Calculated properties

Within r2SCAN, an H atom (neighbours Zn at 1.57 Å (which has 2 O), In at 2.08 Å (4 O); nearest O at 2.75 and 2.81 Å) at an O vacancy with one H 3.8 Å away (charge 0; as H on metal; the missing O was bonded to 1 In and 2 Zn; the metals nearest to the vacant site are Zn at 1.8 Å, In at 1.9 Å, Zn at 2.1 Å, Zn at 2.5 Å and Zn at 3.2 Å) in amorphous InGaZnO4 of low density (5.24 g/cm³) (remark: a learned potential made the glass; this form is never the stable one in HSE06) is found to have a net s spin on the atom (in its PAW sphere) of 0.001 electrons.
Within LAK on r²SCAN geometries, an O atom (neighbours In at 2.08 Å (which has 4 O), Ga at 2.10 Å (4 O), Ga at 2.15 Å (5 O), In at 2.24 Å (6 O); 2.33 Å from the defect) at an O vacancy with one H 3.6 Å away (charge 0; as H on metal; the missing O was bonded to 1 In, 1 Ga and 1 Zn; the metals nearest to the vacant site are In at 1.9 Å, In at 2.0 Å, In at 2.1 Å, In at 3.3 Å and In at 3.8 Å) in amorphous 2:1:2 indium-gallium-zinc oxide (remark: a learned potential made the glass; this form is never the stable one in HSE06) is found to have a net s spin on the atom (in its PAW sphere) of 0.004 electrons and a net p spin on the atom (in its PAW sphere) of 0.066 electrons.
A Ga atom (neighbours O at 1.85, 1.93, 1.97 and 1.98 Å; nearest metal Ga at 2.68 Å; 2.09 Å from the defect) at an O vacancy holding one H (charge 0; as H on metal; the missing O was bonded to 4 Ga; nearest metals Ga at 1.7 Å, Ga at 2.0 Å, Ga at 2.1 Å, Ga at 2.1 Å and Ga at 3.3 Å) in amorphous ternary oxide containing indium and gallium in a mole ratio of 1 to 2 was studied in HSE06 on r²SCAN geometries (remark: a learned potential made the glass; this form is never the stable one in HSE06), where its net s spin on the atom (in its PAW sphere) equals 0.044 electrons, its net p spin on the atom (in its PAW sphere) equals 0.061 electrons and its net d spin on the atom (in its PAW sphere) equals 0.020 electrons.
An In atom (neighbours O at 2.15, 2.17, 2.17, 2.18, 2.26 and 2.37 Å; nearest metal Zn at 2.96 Å; 7.48 Å from the defect) at an O vacancy holding one H (charge 0; as H on metal; the missing O was bonded to 2 In and 2 Zn; nearest metals In at 2.0 Å, Zn at 2.1 Å, Zn at 2.3 Å, In at 2.6 Å and Zn at 2.7 Å) in amorphous ternary oxide containing indium and zinc in a mole ratio of 1 to 3 was studied in HSE06 on r²SCAN geometries (remark: a learned potential made the glass; it may ionize in a larger cell; this form is never the stable one in HSE06), where its net s spin on the atom (in its PAW sphere) equals 0.003 electrons, its net p spin on the atom (in its PAW sphere) equals 0.000 electrons and its net d spin on the atom (in its PAW sphere) equals 0.000 electrons.
An In atom (neighbours O at 2.12, 2.17, 2.19 and 2.52 Å; nearest metal Zn at 3.09 Å; 2.81 Å from the defect) with the most spin in its sphere at an O vacancy holding one H (charge 0; as H on metal; the missing O was bonded to 1 In, 1 Ga and 2 Zn; nearest metals Ga at 1.9 Å, Zn at 2.0 Å, Zn at 2.3 Å, In at 2.8 Å and Ga at 3.6 Å) in amorphous In-Ga-Zn oxide (In:Ga:Zn = 1:3:6) was studied in r2SCAN (remark: a learned potential made the glass; it may ionize in a larger cell; this form is never the stable one in HSE06), where its net s spin on the atom (in its PAW sphere) equals 0.184 electrons, its net p spin on the atom (in its PAW sphere) equals 0.064 electrons and its net d spin on the atom (in its PAW sphere) equals -0.003 electrons.
An O atom (neighbours Ga at 1.89 Å (which has 4 O), In at 2.23 Å (4 O), In at 2.26 Å (5 O), In at 2.46 Å (5 O); 3.45 Å from the defect) at an O vacancy holding one H (charge 0; as H on metal; the missing O was bonded to 2 In and 1 Ga; nearest metals Ga at 2.0 Å, In at 2.1 Å, In at 2.2 Å, In at 3.2 Å and Zn at 3.3 Å) in amorphous 1:2:1 indium-gallium-zinc oxide was studied in r2SCAN (remark: a learned potential made the glass; it may ionize in a larger cell; this form is never the stable one in HSE06), where its net s spin on the atom (in its PAW sphere) equals 0.019 electrons and its net p spin on the atom (in its PAW sphere) equals 0.078 electrons.
An In atom (neighbours O at 2.07, 2.07, 2.16, 2.18 and 2.26 Å; nearest metal Ga at 2.89 Å; 5.34 Å from the defect) at an O vacancy holding one H (charge 0; as H on metal; the missing O was bonded to 2 Ga and 1 Zn; nearest metals Ga at 2.0 Å, Zn at 2.0 Å, Ga at 2.1 Å, Ga at 3.4 Å and Zn at 3.9 Å) in amorphous 1:3:2 indium-gallium-zinc oxide was studied in HSE06 on r²SCAN geometries (remark: a learned potential made the glass; this form is never the stable one in HSE06), where its net s spin on the atom (in its PAW sphere) equals 0.002 electrons, its net p spin on the atom (in its PAW sphere) equals 0.000 electrons and its net d spin on the atom (in its PAW sphere) equals 0.000 electrons.
A Zn atom (neighbours O at 1.89, 1.94 and 1.98 Å; nearest metal Zn at 2.65 Å; 1.91 Å from the defect) at an O vacancy holding one H (charge 0; as H on metal; the missing O was bonded to 4 Zn; nearest metals Zn at 1.9 Å, Zn at 2.0 Å, Zn at 2.1 Å, Zn at 2.4 Å and Zn at 3.6 Å) in amorphous Ga-Zn oxide (Ga:Zn = 1:5) was studied in LAK on r²SCAN geometries (remark: a learned potential made the glass; this form is never the stable one in HSE06), where its net s spin on the atom (in its PAW sphere) equals 0.038 electrons, its net p spin on the atom (in its PAW sphere) equals 0.050 electrons and its net d spin on the atom (in its PAW sphere) equals 0.013 electrons.
A Ga atom (neighbours O at 1.92, 1.92, 1.94 and 2.04 Å; H at 1.67 Å; nearest metal Ga at 2.72 Å; 1.67 Å from the defect) at an O vacancy holding one H (charge 0; as H on metal; the missing O was bonded to 2 Ga and 2 Zn; nearest metals Ga at 1.8 Å, Ga at 2.0 Å, Zn at 2.1 Å, Zn at 2.7 Å and Zn at 2.8 Å) in amorphous ternary oxide containing gallium and zinc in a mole ratio of 2 to 1 was studied in LAK on r²SCAN geometries (remark: a learned potential made the glass; this form is never the stable one in HSE06), where its net s spin on the atom (in its PAW sphere) equals -0.006 electrons, its net p spin on the atom (in its PAW sphere) equals 0.006 electrons and its net d spin on the atom (in its PAW sphere) equals 0.012 electrons.
An O atom (neighbours Ga at 1.82 Å (which has 3 O), Ga at 1.88 Å (4 O), Ga at 2.00 Å (5 O); 1.69 Å from the defect) at an O vacancy holding one H (charge 0; as H on metal; the missing O was bonded to 3 Ga; nearest metals Ga at 1.9 Å, Ga at 1.9 Å, Ga at 2.5 Å, Ga at 3.3 Å and Ga at 3.5 Å) in amorphous ternary oxide containing indium and gallium in a mole ratio of 1 to 5 was studied in LAK on r²SCAN geometries (remark: a learned potential made the glass; this form is never the stable one in HSE06), where its net s spin on the atom (in its PAW sphere) equals 0.008 electrons and its net p spin on the atom (in its PAW sphere) equals 0.083 electrons.
Within r2SCAN, an In atom (neighbours O at 2.07, 2.08, 2.12, 2.14 and 2.18 Å; nearest metal Zn at 3.00 Å; 4.43 Å from the defect) at an O vacancy holding one H (charge 0; as H on metal; the missing O was bonded to 2 In and 1 Zn; nearest metals Zn at 1.9 Å, In at 2.1 Å, In at 2.9 Å, In at 3.2 Å and In at 3.4 Å) in amorphous ternary oxide containing indium and zinc in a mole ratio of 1 to 1 (remark: a learned potential made the glass; it may ionize in a larger cell; this form is never the stable one in HSE06) is found to have a net s spin on the atom (in its PAW sphere) of 0.004 electrons, a net p spin on the atom (in its PAW sphere) of 0.003 electrons and a net d spin on the atom (in its PAW sphere) of 0.001 electrons.
Within LAK on r²SCAN geometries, an O atom (neighbours Zn at 1.92 Å (which has 4 O), In at 2.03 Å (3 O), In at 2.18 Å (5 O); 3.89 Å from the defect) at an O vacancy holding one H (charge 0; as H on metal; the missing O was bonded to 3 In; nearest metals In at 1.8 Å, In at 2.3 Å, In at 2.3 Å, Zn at 3.1 Å and In at 3.5 Å) in amorphous ternary oxide containing indium and zinc in a mole ratio of 2 to 1 (remark: a learned potential made the glass; it may ionize in a larger cell; this form is never the stable one in HSE06) is found to have a net s spin on the atom (in its PAW sphere) of 0.003 electrons and a net p spin on the atom (in its PAW sphere) of 0.054 electrons.
Within r2SCAN, an H atom (neighbours Zn at 1.63 Å (which has 3 O), Zn at 1.75 Å (3 O); nearest O at 2.62 and 2.75 Å) at an O vacancy holding one H (charge 0; as H on metal; the missing O was bonded to 1 In and 3 Zn; nearest metals Zn at 2.0 Å, Zn at 2.3 Å, Zn at 2.3 Å, In at 2.4 Å and Zn at 2.7 Å) in amorphous ternary oxide containing indium and zinc in a mole ratio of 1 to 2 (remark: a learned potential made the glass; it may ionize in a larger cell; this form is never the stable one in HSE06) is found to have a net s spin on the atom (in its PAW sphere) of 0.008 electrons.
Within HSE06 on r²SCAN geometries, an O atom (neighbours Zn at 1.92 Å (which has 4 O), Ga at 1.94 Å (4 O), In at 2.24 Å (4 O), In at 2.28 Å (5 O); 3.47 Å from the defect) at an O vacancy holding one H (charge 0; as H on metal; the missing O was bonded to 2 In and 1 Ga; nearest metals In at 2.1 Å, Ga at 2.2 Å, In at 2.4 Å, Zn at 3.8 Å and In at 3.9 Å) in amorphous 10:1:1 indium-gallium-zinc oxide (remark: a learned potential made the glass; it may ionize in a larger cell; this form is never the stable one in HSE06) is found to have a net s spin on the atom (in its PAW sphere) of 0.008 electrons and a net p spin on the atom (in its PAW sphere) of 0.064 electrons.
An O atom (neighbours Ga at 1.89 Å (which has 3 O), Zn at 1.99 Å (4 O), Zn at 2.01 Å (4 O), Zn at 2.20 Å (5 O); 3.11 Å from the defect) at an O vacancy (charge +1; the missing O was bonded to 1 In and 2 Ga; nearest metals In at 1.4 Å, Ga at 2.0 Å, Ga at 2.4 Å, In at 3.3 Å and Zn at 3.5 Å) in amorphous 2:3:1 indium-gallium-zinc oxide was studied in LAK on r²SCAN geometries (remark: a learned potential made the glass; this form is never the stable one in HSE06), where its net s spin on the atom (in its PAW sphere) equals 0.005 electrons and its net p spin on the atom (in its PAW sphere) equals 0.060 electrons.
A Zn atom (neighbours O at 1.97, 1.97, 1.99 and 2.04 Å; nearest metal Zn at 2.93 Å; 4.66 Å from the defect) at an O vacancy with one H 2.1 Å away (charge 0; as H on metal; the missing O was bonded to 4 Zn; the metals nearest to the vacant site are Zn at 1.9 Å, Zn at 2.0 Å, Zn at 2.1 Å, Zn at 2.4 Å and Zn at 2.7 Å) in amorphous In-Zn oxide (In:Zn = 1:5) was studied in LAK on r²SCAN geometries (remark: a learned potential made the glass; it may ionize in a larger cell; this form is never the stable one in HSE06), where its net s spin on the atom (in its PAW sphere) equals 0.003 electrons, its net p spin on the atom (in its PAW sphere) equals 0.002 electrons and its net d spin on the atom (in its PAW sphere) equals 0.000 electrons.
An O atom (neighbours Ga at 1.89 Å (which has 5 O), Ga at 1.90 Å (3 O), Zn at 1.95 Å (4 O); 2.78 Å from the defect) at an O vacancy (charge +1; the missing O was bonded to 1 Ga and 2 Zn; nearest metals Ga at 1.6 Å, Zn at 1.9 Å, Zn at 2.1 Å, Ga at 2.9 Å and Zn at 3.4 Å) in amorphous Ga-Zn oxide (Ga:Zn = 1:2) was studied in r2SCAN (remark: a learned potential made the glass; this form is never the stable one in HSE06), where its net s spin on the atom (in its PAW sphere) equals 0.007 electrons and its net p spin on the atom (in its PAW sphere) equals 0.048 electrons.
An O atom (neighbours Zn at 1.96 Å (which has 4 O), Zn at 1.96 Å (4 O), Zn at 1.98 Å (3 O), In at 2.16 Å (6 O); 3.08 Å from the defect) at an O vacancy with one H 4.0 Å away (charge 0; as H on metal; the missing O was bonded to 4 Zn; the metals nearest to the vacant site are Zn at 1.7 Å, Zn at 1.9 Å, Zn at 2.0 Å, In at 2.5 Å and Zn at 3.2 Å) in amorphous 5:1:6 indium-gallium-zinc oxide was studied in r2SCAN (remark: a learned potential made the glass; it may ionize in a larger cell; this form is never the stable one in HSE06), where its net s spin on the atom (in its PAW sphere) equals 0.004 electrons and its net p spin on the atom (in its PAW sphere) equals 0.037 electrons.
Within HSE06 on r²SCAN geometries, a Zn atom (neighbours O at 1.92, 2.09 and 2.27 Å; nearest metal Zn at 2.65 Å; 3.43 Å from the defect) with the most spin in its sphere at an O vacancy holding one H (charge 0; as H on metal; the missing O was bonded to 2 Ga and 1 Zn; nearest metals Ga at 1.9 Å, Ga at 2.0 Å, Zn at 3.4 Å, Ga at 3.7 Å and Ga at 3.7 Å) in amorphous ternary oxide containing gallium and zinc in a mole ratio of 1 to 1 (remark: a learned potential made the glass; this form is never the stable one in HSE06) is found to have a net s spin on the atom (in its PAW sphere) of 0.165 electrons, a net p spin on the atom (in its PAW sphere) of 0.074 electrons and a net d spin on the atom (in its PAW sphere) of -0.007 electrons.
A Zn atom (neighbours O at 1.88, 1.89 and 1.91 Å; nearest metal Zn at 2.87 Å; 2.3 Å from the defect) at an O vacancy holding one H (charge 0; as H on metal; the missing O was bonded to 1 Ga and 2 Zn; nearest metals Ga at 1.9 Å, Zn at 2.0 Å, Zn at 2.3 Å, In at 2.8 Å and Zn at 3.5 Å) in amorphous 1:1:4 indium-gallium-zinc oxide was studied in HSE06 on r²SCAN geometries (remark: a learned potential made the glass; it may ionize in a larger cell; this form is never the stable one in HSE06), where its net s spin on the atom (in its PAW sphere) equals 0.003 electrons, its net p spin on the atom (in its PAW sphere) equals 0.004 electrons and its net d spin on the atom (in its PAW sphere) equals 0.002 electrons.
An O atom (neighbours In at 2.14 Å (which has 5 O), In at 2.21 Å (6 O), In at 2.37 Å (6 O), In at 2.46 Å (5 O), In at 2.65 Å (4 O); 2.51 Å from the defect) at an O vacancy holding one H (charge 0; as H on metal; the missing O was bonded to 4 In; nearest metals In at 2.4 Å, In at 2.5 Å, In at 2.5 Å, In at 2.5 Å and In at 2.6 Å) in amorphous-phase In2O3 was studied in r2SCAN (remark: a learned potential made the glass; it may ionize in a larger cell; this form is never the stable one in HSE06), where its net s spin on the atom (in its PAW sphere) equals 0.006 electrons and its net p spin on the atom (in its PAW sphere) equals 0.083 electrons.
Within HSE06 on r²SCAN geometries, an In atom (neighbours O at 2.15, 2.16, 2.16, 2.19 and 2.21 Å; nearest metal In at 3.25 Å; 4.23 Å from the defect) at an O vacancy holding one H (charge 0; as H on metal; the missing O was bonded to 2 In and 2 Zn; nearest metals Zn at 2.0 Å, In at 2.1 Å, In at 2.1 Å, Zn at 3.2 Å and Zn at 3.5 Å) in amorphous 5:1:3 indium-gallium-zinc oxide (remark: a learned potential made the glass; it may ionize in a larger cell; this form is never the stable one in HSE06) is found to have a net s spin on the atom (in its PAW sphere) of 0.002 electrons, a net p spin on the atom (in its PAW sphere) of 0.000 electrons and a net d spin on the atom (in its PAW sphere) of 0.000 electrons.
Within LAK on r²SCAN geometries, an In atom (neighbours O at 2.06, 2.09, 2.13, 2.15 and 2.42 Å; nearest metal In at 3.15 Å; 2.48 Å from the defect) at an O vacancy with one H 3.6 Å away (charge 0; as H on metal; the missing O was bonded to 4 In; the metals nearest to the vacant site are In at 2.0 Å, In at 2.2 Å, In at 2.4 Å, In at 2.5 Å and In at 3.5 Å) in amorphous ternary oxide containing indium and zinc in a mole ratio of 5 to 1 (remark: a learned potential made the glass; it may ionize in a larger cell; this form is never the stable one in HSE06) is found to have a net s spin on the atom (in its PAW sphere) of 0.005 electrons, a net p spin on the atom (in its PAW sphere) of -0.002 electrons and a net d spin on the atom (in its PAW sphere) of 0.001 electrons.
A Ga atom (neighbours O at 1.85, 1.88 and 1.89 Å; H at 1.60 Å; nearest metal In at 3.04 Å; 1.6 Å from the defect) at an O vacancy holding one H (charge 0; as H on metal; the missing O was bonded to 2 Ga and 1 Zn; nearest metals Ga at 1.8 Å, Ga at 1.9 Å, Zn at 2.1 Å, Zn at 3.5 Å and In at 3.7 Å) in amorphous 1:4:1 indium-gallium-zinc oxide was studied in r2SCAN (remark: a learned potential made the glass; it may ionize in a larger cell; this form is never the stable one in HSE06), where its net s spin on the atom (in its PAW sphere) equals 0.063 electrons, its net p spin on the atom (in its PAW sphere) equals 0.048 electrons and its net d spin on the atom (in its PAW sphere) equals 0.001 electrons.
Within HSE06 on r²SCAN geometries, a Ga atom (neighbours O at 1.81, 1.82 and 1.85 Å; nearest metal Zn at 2.99 Å; 1.72 Å from the defect) at an O vacancy with one H 3.3 Å away (charge 0; as H on metal; the missing O was bonded to 1 Ga and 3 Zn; the metals nearest to the vacant site are Ga at 1.7 Å, In at 1.9 Å, Zn at 2.2 Å, Ga at 3.3 Å and In at 3.8 Å) in amorphous 3:2:1 indium-gallium-zinc oxide (remark: a learned potential made the glass; this form is never the stable one in HSE06) is found to have a net s spin on the atom (in its PAW sphere) of 0.043 electrons, a net p spin on the atom (in its PAW sphere) of 0.069 electrons and a net d spin on the atom (in its PAW sphere) of 0.013 electrons.
A Ga atom (neighbours O at 1.83, 1.86, 1.87 and 1.90 Å; nearest metal In at 3.12 Å; 5.82 Å from the defect) at an O vacancy holding one H (charge 0; as H on metal; the missing O was bonded to 1 In and 2 Ga; nearest metals Ga at 1.8 Å, In at 2.1 Å, Ga at 2.8 Å, In at 3.5 Å and Ga at 3.7 Å) in amorphous ternary oxide containing indium and gallium in a mole ratio of 1 to 1 was studied in r2SCAN (remark: a learned potential made the glass; it may ionize in a larger cell; this form is never the stable one in HSE06), where its net s spin on the atom (in its PAW sphere) equals 0.006 electrons, its net p spin on the atom (in its PAW sphere) equals 0.003 electrons and its net d spin on the atom (in its PAW sphere) equals 0.000 electrons.
Within LAK on r²SCAN geometries, an In atom (neighbours O at 2.00, 2.05, 2.07 and 2.08 Å; nearest metal Ga at 3.17 Å; 2.9 Å from the defect) at an O vacancy holding one H (charge 0; as H on metal; the missing O was bonded to 2 In and 1 Zn; nearest metals Zn at 1.9 Å, In at 1.9 Å, In at 2.9 Å, In at 2.9 Å and Ga at 3.2 Å) in amorphous 4:2:3 indium-gallium-zinc oxide (remark: a learned potential made the glass; this form is never the stable one in HSE06) is found to have a net s spin on the atom (in its PAW sphere) of -0.001 electrons, a net p spin on the atom (in its PAW sphere) of -0.002 electrons and a net d spin on the atom (in its PAW sphere) of 0.000 electrons.
Within LAK on r²SCAN geometries, an O atom (neighbours Ga at 1.86 Å (which has 4 O), Ga at 1.93 Å (5 O), Ga at 2.02 Å (5 O); 2.68 Å from the defect) at an O vacancy with one H 2.9 Å away (charge 0; as H on metal; the missing O was bonded to 3 Ga; the metals nearest to the vacant site are Ga at 1.4 Å, Ga at 1.8 Å, Ga at 2.6 Å, Ga at 3.4 Å and Ga at 3.5 Å) in amorphous-phase Ga2O3 (remark: a learned potential made the glass; this form is never the stable one in HSE06) is found to have a net s spin on the atom (in its PAW sphere) of 0.011 electrons and a net p spin on the atom (in its PAW sphere) of 0.122 electrons.
Within HSE06 on r²SCAN geometries, an In atom (neighbours O at 2.14, 2.16, 2.19, 2.24 and 2.46 Å; H at 1.87 Å; nearest metal Zn at 2.97 Å; 1.87 Å from the defect) at an O vacancy holding one H (charge 0; as H on metal; the missing O was bonded to 3 In and 1 Zn; nearest metals Zn at 1.9 Å, In at 2.0 Å, In at 2.3 Å, In at 2.6 Å and Zn at 3.7 Å) in amorphous 1:1:2 indium-gallium-zinc oxide (remark: a learned potential made the glass; it may ionize in a larger cell; this form is never the stable one in HSE06) is found to have a net s spin on the atom (in its PAW sphere) of 0.044 electrons, a net p spin on the atom (in its PAW sphere) of 0.029 electrons and a net d spin on the atom (in its PAW sphere) of 0.006 electrons.
An O atom (neighbours Zn at 1.94 Å (which has 4 O), In at 2.05 Å (4 O), In at 2.12 Å (5 O); 2.82 Å from the defect) at an O vacancy with one H 3.2 Å away (charge 0; as H on metal; the missing O was bonded to 2 Ga and 1 Zn; the metals nearest to the vacant site are Ga at 1.8 Å, In at 1.9 Å, Zn at 1.9 Å, Ga at 3.2 Å and Ga at 3.3 Å) in amorphous 2:1:1 indium-gallium-zinc oxide was studied in HSE06 on r²SCAN geometries (remark: a learned potential made the glass; this form is never the stable one in HSE06), where its net s spin on the atom (in its PAW sphere) equals 0.008 electrons and its net p spin on the atom (in its PAW sphere) equals 0.086 electrons.